## a-InGaO (In:Ga = 1:5), O atom (bonded to 1 In and 2 Ga; 3.88 Å from the defect) at an O vacancy (charge +2; the missing O was bonded to 1 In and 2 Ga; nearest metals Ga at 1.9 Å, In at 2.2 Å, Ga at 2.3 Å, Ga at 3.2 Å and Ga at 3.3 Å)
DFT (r2SCAN) results
remark: such values missed their lab check; a learned potential made the glass
C_Q(¹⁷O): 5.36 MHz
electric-field-gradient (EFG) asymmetry η: 0.38

## amorphous In-Ga-Zn oxide (In:Ga:Zn = 3:2:1), O atom (bonded to 2 In, 1 Ga and 1 Zn; to 2 In and 1 Ga without the defect; 3.84 Å from the defect) at interstitial H (charge +1; as a hydroxyl; nearest metals Zn at 2.4 Å, In at 2.5 Å, Zn at 2.5 Å, Ga at 2.6 Å and Zn at 2.7 Å)
DFT (r2SCAN) results
remark: such values missed their lab check; a learned potential made the glass
C_Q(¹⁷O): -1.53 MHz
electric-field-gradient (EFG) asymmetry η: 0.69

## a-GaZnO (Ga:Zn = 2:1), O atom (bonded to 2 Ga and 1 Zn at 1.88 to 1.94 Å), melt-quench model no. 6, without defects
DFT (r2SCAN) results
remark: such values missed their lab check; a learned potential made the glass
C_Q(¹⁷O): 6.23 MHz
electric-field-gradient (EFG) asymmetry η: 0.35

## a-InGaZnO₄ (low density, 4.75 g/cc), O atom (bonded to 2 In, 1 Ga and 1 Zn; 3.28 Å from the defect) at two interstitial H from a split H2 (charge 0; as one H on metal and a hydroxyl; the metals nearest to either H are Zn at 1.6 Å, Ga at 2.5 Å, Zn at 2.5 Å, Ga at 3.2 Å and In at 3.7 Å)
HSE06 on r2SCAN geometries results
remark: such values missed their lab check; a learned potential made the glass
C_Q(¹⁷O): -3.89 MHz

## a-InGaZnO (In:Ga:Zn = 1:4:1), O atom (bonded to 1 Ga and 2 Zn; 3.16 Å from the defect) at an O vacancy holding two H (charge 0; as two H on metals; the missing O was bonded to 3 Ga and 1 Zn; nearest metals Ga at 1.7 Å, Ga at 2.0 Å, Ga at 2.4 Å, Zn at 2.7 Å and Ga at 3.5 Å)
LAK on r2SCAN geometries results
remark: such values missed their lab check; a learned potential made the glass
C_Q(¹⁷O): 4.24 MHz

## a-InZnO (In:Zn = 2:1), O atom (bonded to 2 In and 1 Zn; to 4 In without the defect; 3.01 Å from the defect) at interstitial H (charge -1; as H on metal; nearest metals In at 1.8 Å, In at 1.9 Å, In at 3.0 Å, In at 3.4 Å and Zn at 3.7 Å)
HSE06 on r2SCAN geometries results
remark: such values missed their lab check; a learned potential made the glass; usually not the lowest form at this charge; includes a lasting rearrangement of the glass
C_Q(¹⁷O): 3.75 MHz

## a-InGaO (In:Ga = 2:1), O atom (bonded to 4 In; 2.97 Å from the defect) at an O vacancy holding two H (charge +2; as one H on metal and a hydroxyl; the missing O was bonded to 2 In and 1 Ga; nearest metals Ga at 1.9 Å, In at 2.2 Å, In at 2.2 Å, In at 3.4 Å and In at 3.7 Å)
LAK on r2SCAN geometries results
remark: such values missed their lab check; a learned potential made the glass
C_Q(¹⁷O): -1.68 MHz

## amorphous In-Ga oxide (In:Ga = 1:2), O atom (of a hydroxyl; neighbours Ga at 1.88 Å (which has 4 O), In at 2.21 Å (5 O); H at 0.975 Å; 0.97 Å from the defect) at interstitial H (charge -1; as a hydroxyl; nearest metals Ga at 2.4 Å, Ga at 2.5 Å, Ga at 2.8 Å, In at 2.9 Å and In at 3.2 Å)
HSE06 on r2SCAN geometries results
remark: such values missed their lab check; a learned potential made the glass; metals trap two of the electrons, and in HSE06 such forms are almost never as stable as charge +1; includes a lasting rearrangement of the glass; the sign means little, as η is near 1
C_Q(¹⁷O): 6.90 MHz
electric-field-gradient (EFG) asymmetry η: 1